Simulation summary

Pt(111) surface carrying 1.2 adsorbed bromine atoms per nm², with no termination before adsorption, 0.80 nm² cell by rev-vdW-DF2//r²SCAN+rVV10 (remark: r2SCAN+rVV10 missed its lab check on level shifts; r2SCAN+rVV10's magnetism here may be an artefact) => E<sub>vac</sub> − E<sub>F</sub> 5.53 eV, change in work function from the unmodified surface -0.40 eV
Cl adlayer on the mixed N/Ti-terminated TiN(100) surface, 1.07 nm² cell by rev-vdW-DF2 (remark: at best metastable in rev-vdW-DF2; a forced packing, past saturation) => work function at a coverage of 12.1 per nm² 5.89 eV, Bader net charge per adsorbed species (mean) at 12.1/nm² -0.44 e
N(CH<sub>3</sub>)<sub>3</sub> on Rh(111), 1.01 nm² cell by rev-vdW-DF2 (remark: at best metastable in rev-vdW-DF2) => work function at a coverage of 4.0 per nm² 2.79 eV, Bader net charge per adsorbed species (mean) at 4.0/nm² 0.04 e
an adlayer of RuCp on Ru(10-11), 1.59 nm² cell by rev-vdW-DF2 => work function at a coverage of 0.6 per nm² 4.67 eV, Bader net charge per adsorbed species (mean) at 0.6/nm² 0.12 e, work function at a coverage of 1.3 per nm² 4.38 eV, Bader net charge per adsorbed species (mean) at 1.3/nm² 0.08 e, work function at a coverage of 1.9 per nm² 4.22 eV, Bader net charge per adsorbed species (mean) at 1.9/nm² 0.04 e
CO-covered Al/Rh-terminated RhAl(110), 1.01 nm² cell by rev-vdW-DF2 => work function at a coverage of 7.9 per nm² 5.32 eV, Bader net charge per adsorbed species (mean) at 7.9/nm² -0.19 e, work function at a coverage of 9.9 per nm² 5.38 eV, Bader net charge per adsorbed species (mean) at 9.9/nm² -0.23 e, work function at a coverage of 11.9 per nm² 5.45 eV, Bader net charge per adsorbed species (mean) at 11.9/nm² -0.26 e
layer of adsorbed SiH<sub>3</sub> on Si-terminated TiSi(210) (lattice parameters b < c < a), 0.97 nm² cell by rev-vdW-DF2 => work function at a coverage of 1.0 per nm² 4.35 eV, Bader net charge per adsorbed species (mean) at 1.0/nm² -0.44 e, work function at a coverage of 2.1 per nm² 4.22 eV, Bader net charge per adsorbed species (mean) at 2.1/nm² -0.48 e, work function at a coverage of 3.1 per nm² 4.08 eV, Bader net charge per adsorbed species (mean) at 3.1/nm² -0.48 e
CO adlayer on the Al-terminated θ-CuAl<sub>2</sub>(001) surface, 1.46 nm² cell by rev-vdW-DF2 (remark: the surface itself rearranges; at best metastable in rev-vdW-DF2) => work function at a coverage of 11.6 per nm² 4.14 eV
atomic H adsorbed on Si-terminated PtSi(011) (axes b < a < c), 1.58 nm² cell by rev-vdW-DF2 (remark: the surface itself rearranges) => work function at a coverage of 23.4 per nm² 4.50 eV, Bader net charge per adsorbed species (mean) at 23.4/nm² -0.25 e